Computed values

Formula	System	Method	Remark	Dopant or impurity segregation energy, bulk Mo substitutional site as zero (negative if trapped) [eV]
In at the Σ13 symmetric tilt grain boundary of bcc Mo with boundary plane (431) and tilt axis [-111]	Mo substitutional site, 1.7 Å off the boundary plane, 1 solute/1.01 nm²	DFT-r2SCAN	this method missed its lab check	-0.14